Calculated properties

crystal & symmetry & system & experimental value & method & remark & result \\
\hline
Li2ZnGeS4 & Pc & at 600 K & - & r²SCAN & - & phonon thermal conductivity along the a axis 4.0 W/(m K); b-axis lattice thermal conductivity 3.4 W/(m K); lattice thermal conductivity along [001] 3.5 W/(m K) \\
NiPtO4 & Cmmm & at 600 K & - & r²SCAN+U & - & lattice contribution to the thermal conductivity 21 W/(m K); lattice thermal conductivity κ$_{l}$ in the absence of isotopic disorder 21 W/(m K); lattice thermal conductivity κ$_{L}$ for 100 nm grains 14 W/(m K); lattice contribution to the thermal diffusivity 5.8 mm²/s; volumetric specific heat at constant volume 3.62 MJ/(m³ K); anharmonic linewidth/frequency (heat-capacity-weighted, %) 1.4 \\
SrMoN$_{3}$ & No. 1 & at 600 K & - & r²SCAN & - & phonon thermal conductivity along the a axis 3.2 W/(m K); b-axis lattice thermal conductivity 2.2 W/(m K); lattice thermal conductivity along [001] 2.1 W/(m K) \\
Ca$_{2}$HfSnN$_{4}$ & No. 10 & at 600 K & - & r²SCAN & - & lattice contribution to the thermal conductivity 4.1 W/(m K); lattice thermal conductivity κ$_{l}$ in the absence of isotopic disorder 4.1 W/(m K); lattice thermal conductivity κ$_{L}$ for 100 nm grains 3.2 W/(m K); lattice contribution to the thermal diffusivity 1.4 mm²/s; volumetric specific heat at constant volume 2.98 MJ/(m³ K); anharmonic linewidth/frequency (heat-capacity-weighted, %) 5.6 \\
CoMnSe$_{2}$ & No. 115 & at 300 K & - & r²SCAN+rVV10 & - & lattice contribution to the thermal conductivity 3.9 W/(m K); lattice thermal conductivity κ$_{l}$ in the absence of isotopic disorder 4.0 W/(m K); lattice thermal conductivity κ$_{L}$ for 100 nm grains 2.8 W/(m K); lattice contribution to the thermal diffusivity 2.2 mm²/s; volumetric specific heat at constant volume 1.79 MJ/(m³ K); anharmonic linewidth/frequency (heat-capacity-weighted, %) 1.8 \\
hexagonal La$_{2}$O$_{2}$S & - & at 300 K & thermal conductivity = 0.05 W/(cm K) (hexagonal, single crystal) & r²SCAN & - & lattice contribution to the thermal conductivity 11 W/(m K); lattice thermal conductivity κ$_{l}$ in the absence of isotopic disorder 11 W/(m K); lattice thermal conductivity κ$_{L}$ for 100 nm grains 6.0 W/(m K); lattice contribution to the thermal diffusivity 5.8 mm²/s; volumetric specific heat at constant volume 1.85 MJ/(m³ K); anharmonic linewidth/frequency (heat-capacity-weighted, %) 1.7 \\
Co2Al5 & P63/mmc & at 600 K & - & r²SCAN & metallic, and in good metals electrons carry most of the heat; the lattice part leaves out scattering by electrons, so may be too high & lattice contribution to the thermal conductivity 3.8 W/(m K); lattice thermal conductivity κ$_{l}$ in the absence of isotopic disorder 3.8 W/(m K); lattice thermal conductivity κ$_{L}$ for 100 nm grains 3.2 W/(m K); lattice contribution to the thermal diffusivity 1.3 mm²/s; volumetric specific heat at constant volume 2.96 MJ/(m³ K); anharmonic linewidth/frequency (heat-capacity-weighted, %) 2.0 \\
beta-HfNBr & No. 166 & at 600 K & - & r²SCAN+rVV10 & - & lattice contribution to the thermal conductivity 6.3 W/(m K); lattice thermal conductivity κ$_{l}$ in the absence of isotopic disorder 6.4 W/(m K); lattice thermal conductivity κ$_{L}$ for 100 nm grains 4.9 W/(m K); lattice contribution to the thermal diffusivity 3.0 mm²/s; volumetric specific heat at constant volume 2.13 MJ/(m³ K); anharmonic linewidth/frequency (heat-capacity-weighted, %) 1.5 \\
monoclinic FePO$_{4}$ & - & at 300 K & - & r²SCAN+U & - & lattice contribution to the thermal conductivity 2.4 W/(m K); lattice thermal conductivity κ$_{l}$ in the absence of isotopic disorder 2.4 W/(m K); lattice thermal conductivity κ$_{L}$ for 100 nm grains 1.8 W/(m K); lattice contribution to the thermal diffusivity 1.2 mm²/s; volumetric specific heat at constant volume 1.97 MJ/(m³ K); anharmonic linewidth/frequency (heat-capacity-weighted, %) 3.7 \\
Y$_{2}$SiO$_{4}$S & No. 57 & at 600 K & - & r²SCAN & - & phonon thermal conductivity along the a axis 1.8 W/(m K); b-axis lattice thermal conductivity 2.9 W/(m K); lattice thermal conductivity along [001] 1.9 W/(m K) \\
MgTe & Pmmn & at 300 K & - & r²SCAN+rVV10 & - & phonon thermal conductivity along the a axis 4.2 W/(m K); b-axis lattice thermal conductivity 2.1 W/(m K); lattice thermal conductivity along [001] 1.0 W/(m K) \\
Ca3Al2O6 & I4/mmm & at 300 K & - & r²SCAN & - & phonon thermal conductivity along the a axis 8.4 W/(m K); b-axis lattice thermal conductivity 8.4 W/(m K); lattice thermal conductivity along [001] 4.6 W/(m K) \\